{"formula": "bare Ru(0001) slab", "case": "reaction Ru(tmm)(CO)3 → C7H5O3Ru* + H* (by C-H scission; Ru(tmm)(CO)3 = tricarbonyl(trimethylenemethane)ruthenium) at a full inhibitor layer of thiophene (bound by thiophene → C4H4S*; 2.5 per nm²), less one molecule per cell,, 1.57 nm² cell, gas at 10 Pa", "xc": "transition-state theory on optB88-vdW//r2SCAN+rVV10", "remark": "not checked against measurements; from a constrained structure, not a true saddle; the rate leaves out the wait in a deeper state, so may be far too fast; the top may be a constrained point on the way into the layer; with estimated vibrations", "Arrhenius activation energy of the surface reaction starting from the adsorbed state at 250 °C [eV]": 0.42, "base-10 logarithm of the unimolecular rate constant from the adsorbed state in s⁻¹ at 250 °C": 8.8, "base-10 logarithm of the reverse rate coefficient in s⁻¹ at 250 °C": 1.3, "log10 of the probability of reaction per gas-surface collision at 250 °C": -1.6}
{"formula": "vacancy-compensated Zn-doped Hf0.5Zr0.5O2 (monoclinic, P21/c) with 6.25% Zn on cation sites and 3.12% vacancies on O sites", "case": "stress-free, one quasi-random Hf15Zr15Zn2O62 cell", "xc": "PBEsol", "remark": "not checked against measurements", "shortest axis of the pseudocubic unit cell [Å]": 5.121, "intermediate pseudocubic lattice parameter [Å]": 5.175, "longest pseudocubic lattice parameter [Å]": 5.284}
{"formula": "substitutional magnesium impurity on a host site 4.6 Å below the stepped (211) face of iridium", "xc": "RPBE on rescaled rev-vdW-DF2 geometries", "remark": "the same calculation in rev-vdW-DF2 missed its lab check on pure metals", "formation energy of substitutional Mg on the Ir site (referenced to the elemental solids) [eV]": -0.49}
{"formula": "C54 TiSi2 with Ag substituted on Si sites at the (011) twin boundary", "case": "most stable site, one solute atom per 1.13 nm², with a the shortest axis and c the longest", "xc": "r2SCAN", "shortest Ag–Si interatomic distance involving the solute [Å]": 2.38, "shortest Ag–Ti interatomic distance involving the solute [Å]": 2.62, "Bader charge on the Ag solute atom [e]": -0.66, "atomic volume of the Ag solute (Voronoi) [Å³]": 15.2}
{"formula": "α-gallium sesquioxide", "case": "H replacing O (H_O), charge +1, no free-carrier scattering, 1e20 defects/cm³, averaged over directions", "xc": "HSE06 (partly with r2SCAN force constants) + T-matrix and Boltzmann transport", "remark": "the same calculation in r2SCAN missed its lab check on dopants that give free carriers; the defect's scattering is probably a little low", "phononic thermal conductivity kph at 200 K [W/(m·K)]": 22.2, "phononic thermal conductivity kph at 400 K [W/(m·K)]": 10.1, "phononic thermal conductivity kph at 600 K [W/(m·K)]": 6.70}
{"formula": "clean Si0.5Ge0.5(001)-(2×1) surface, pseudomorphically strained to Si (−2.0% strain)", "case": "reaction SiH2Cl2(g) → SiHCl2* + H* (dissociative adsorption) at the two atoms of one dimer (bare Ge and bare Ge), 2.36 nm² cell", "xc": "rev-vdW-DF2//r2SCAN+rVV10", "remark": "r2SCAN+rVV10 missed its lab check on barriers; one random arrangement of the alloy", "Ea (relative to the adsorbed state) [eV]": 0.66, "ΔETS with reactants at infinite separation as reference [eV]": 0.31, "Ea,rev [eV]": 1.62, "ΔE‡_overall, largest rise from any state to a subsequent one [eV]": 0.66}
{"formula": "rearranged hydroxyl-terminated (OH) hexagonal La2O3(0001) slab in which Cl atoms replace 5.0 OH groups per nm²", "case": "reaction OH(surface) + 1/2 Cl2(g) → Cl(surface) + 1/2 O2(g) + 1/2 H2(g), 1.20 nm² cell", "xc": "RPBE//r2SCAN+rVV10", "remark": "not checked against measurements; a rebuilt layer, which a real surface needn't reach", "avg. reaction energy, zero to current coverage [eV]": 0.62}
{"formula": "gas-phase dissociative ionization e⁻ + Ga(tBu) → Ga⁺ + tBu + 2 e⁻", "xc": "r2SCAN-D4//ωB97X-D3(BJ)", "remark": "not checked against measurements", "reaction threshold energy from thermochemistry at 0 K [eV]": 8.08}
{"formula": "bare Cu(111) slab", "case": "inhibitor layer of methanethiol (bound by MeSH → CH3S* + ½ H2), 1.48 nm² cell", "xc": "RPBE//r2SCAN+rVV10", "remark": "r2SCAN+rVV10 missed its lab check on layers' densities and losses", "maximum coverage before sites run out or added molecules gain over 0.9 eV less than the first [molecules per nm²]": 6.1}
{"formula": "the gas-phase oxidative addition Ir(EtCp) + NH3 → IrH(EtCp)(NH2)", "xc": "ωB97X-D3(BJ)", "entropy change of the reaction at 298 K and 1 bar [J/(mol K)]": -176.0, "ZPE correction to ΔH_rxn [kJ/mol]": 7.8}
{"formula": "I adatom overlayer on Al-terminated CuAl2(001) (θ phase)", "case": "1.46 nm² cell", "xc": "optB88-vdW//rev-vdW-DF2", "remark": "not checked against measurements", "adsorbate formation energy averaged over the layer, 0.7 nm⁻², with the chemical potential set by I2(g) [eV]": -1.78, "adsorbate formation energy averaged over the layer, 1.4 nm⁻², with the chemical potential set by I2(g) [eV]": -1.78, "adsorbate formation energy averaged over the layer, 2.7 nm⁻², with the chemical potential set by I2(g) [eV]": -1.77, "adsorbate formation energy averaged over the layer, 4.1 nm⁻², with the chemical potential set by I2(g) [eV]": -1.77, "adsorbate formation energy averaged over the layer, 4.8 nm⁻², with the chemical potential set by I2(g) [eV]": -1.75, "adsorbate formation energy averaged over the layer, 5.5 nm⁻², with the chemical potential set by I2(g) [eV]": -1.72}
{"formula": "Hf silicate Si-O scission by F⁻(aq) (cluster model Si(OH)3-OHf(OH)3)", "case": "3 further explicit waters, etchant at 1 mol/L, associative path", "xc": "ωB97M-V/SMD//B3LYP-D4", "remark": "this method missed its lab check; the metal has fewer neighbors than in many solids, so may react far more easily than its film; the metal may hold too few waters; forms with a further bridge, which can be much lower, were left out", "maximum Gibbs energy rise from the reactants or any minimum to a later transition state at 25 °C [kJ/mol]": 63.2, "decadic logarithm of the Eyring–Polanyi rate per bond in s⁻¹ at 25 °C with etchant at 1 mol dm⁻³": 1.7}
{"formula": "Si(100)-(2×1), with one Cl on each dimer atom", "case": "one impact of a neutral 5 eV Cl atom, incident along the normal, aimed at a point 0.1 Å from the highest Si atom, on a line that passes 0.75 Å from Cl 1.9 Å above the top and 0.10 Å from Si at the top, slab at 0 K, at the moment of the greatest force on the projectile", "xc": "r2SCAN+rVV10 on r2SCAN geometries", "remark": "not checked against measurements; one trajectory, not a mean", "potential energy relative to the slab at rest and the projectile at infinity [eV]": 2.18}
{"formula": "interstitial H in the SiO2/Si(111) interface region", "case": "5.3 Å into the amorphous SiO2 from interface 2, bonded to 1 O at charge +1, bonded to 1 Si at charge -1", "xc": "r2SCAN", "remark": "one site in one model; one charge is only metastable; the same calculation in HSE06 missed its lab check", "+1/0 trap level above the silicon valence band edge [eV]": 1.09}
{"formula": "rutile TiO2", "sg": "P42/mnm", "case": "Cu on Ti's site, charge -2, spin 1/2, about C2h symmetry, nucleus: Ti with 6 O at 1.85 to 2.12 Å, 3.44 Å from the atom with the most spin, mean of 2 alike", "xc": "PBEsol on HSE06 geometries", "remark": "not checked against measurements", "⁴⁷Ti QCC [MHz]": -10.9}
{"formula": "amorphous InGaZnO4", "case": "O atom (of those within 4 Å) whose 1s level changes most at an O vacancy (charge +2)", "xc": "r2SCAN", "remark": "such values missed their lab check; a learned potential made the glass; some sites include a lasting rearrangement of the glass", "size of the quadrupole coupling C_Q of ¹⁷O (mean over the 9 sites where it's bonded to 2 In, 1 Ga and 1 Zn) [MHz]": 2.83, "mean abs(C_Q) of ¹⁷O bonded to 3 In and 1 Ga (6 sites) [MHz]": 2.95, "mean abs(C_Q) of ¹⁷O bonded to 3 In and 1 Zn (4 sites) [MHz]": 2.54, "mean abs(C_Q) of ¹⁷O bonded to 1 In and 2 Ga (6 sites) [MHz]": 5.60, "size of the quadrupole coupling C_Q of ¹⁷O (mean over the 6 sites where it's bonded to 1 In, 1 Ga and 1 Zn) [MHz]": 5.36, "size of the quadrupole coupling C_Q of ¹⁷O (mean over the 9 sites where it's bonded to 1 In, 1 Ga and 2 Zn) [MHz]": 2.73}
{"formula": "reaction Mo((CH3)3CN)* → Mo(CH3C(CH2)(CH3)N)* + H* on Si-terminated Mo3Si(110)", "xc": "harmonic transition-state theory on r2SCAN+rVV10//rev-vdW-DF2", "remark": "the same calculation in rev-vdW-DF2 missed its lab check on barriers; the barrier may be too low, as DFT didn't follow the whole path", "log10 of the rate constant of the forward reaction in s⁻¹ at 200 °C": 4.4, "log10 of the rate constant of the forward reaction in s⁻¹ at 300 °C": 5.9, "log10 of the rate constant of the forward reaction in s⁻¹ at 400 °C": 6.9, "log10 of the reverse reaction rate per site in s⁻¹ at unit coverages and 300 °C": 10.8}
{"formula": "gaseous SnMe2Ph", "case": "name: dimethyl(phenyl)tin", "xc": "ωB97M-V//ωB97X-D3(BJ)", "remark": "not checked against measurements", "adiabatic ionization energy [eV]": 6.11}
{"formula": "amorphous Al2O3 with 7.2 OH per nm²", "case": "reaction [C4H9O3P]H* + MoCl5 → [C4H9O3P]MoCl4* + HCl at a full inhibitor layer of butylphosphonic acid (bound by BuPO3H2 + OH* → PC4H10O3* + H2O; 5.4 per nm²), 1.11 nm² cell", "xc": "r2SCAN+rVV10", "remark": "not checked against measurements; from a constrained structure, not a true saddle; one patch of a glass that a learned potential made; the reference layer relaxed to a lower form; the slab has a lower form; the true top may be higher", "ΔE‡ relative to the separated reactants [eV]": 1.11, "activation energy Ea referenced to the adsorbed state [eV]": 1.63}
{"formula": "SiHI⁻ formation by electron attachment to gas-phase SiH2I with loss of a neutral hydrogen atom", "xc": "CCSD(T)//ωB97X-D3(BJ)", "remark": "not checked against measurements", "reaction threshold energy from thermochemistry at 0 K [eV]": 1.01}
{"formula": "initially clean Mo(110) after adsorption of 4.8 S atoms per nm²", "case": "reaction S(g) → S(surface), 0.84 nm² cell", "xc": "RPBE//r2SCAN+rVV10", "remark": "r2SCAN+rVV10 missed its lab check", "avg. reaction energy, zero to current coverage [eV]": -5.64}
{"formula": "gas-phase dissociative ionization e⁻ + RuCpH(CO) → RuCp(CO) + H⁺ + 2 e⁻", "xc": "ωB97M-V//ωB97X-D3(BJ)", "remark": "not checked against measurements", "reaction threshold energy from thermochemistry at 0 K [eV]": 16.44}
{"formula": "B interstitial at the coincidence-lattice interface between NiAl(110) and Ru(0001)", "case": "most stable interstitial site, one solute atom per 0.93 nm², matched at 8:15 surface cells, rotated by 30°, Ru strained by -0.2% and -2.2%", "xc": "r2SCAN", "remark": "not checked against measurements; an idealized interface, with no sites tried inside the Ru", "ΔE_seg (bulk interstitial reference in NiAl, negative = segregation favored) [eV]": -3.16}
{"formula": "Si2Cl6 adsorbed on Si-terminated tetragonal MoSi2(112)", "xc": "rev-vdW-DF2", "remark": "this method missed its lab check on binding energies", "ΔG of adsorption at 200 °C and a pressure of 10 Pa, harmonic adsorbate model [eV]": 0.73, "ΔG of adsorption at 300 °C and a pressure of 10 Pa, harmonic adsorbate model [eV]": 0.99, "ΔG of adsorption at 400 °C and a pressure of 10 Pa, harmonic adsorbate model [eV]": 1.24}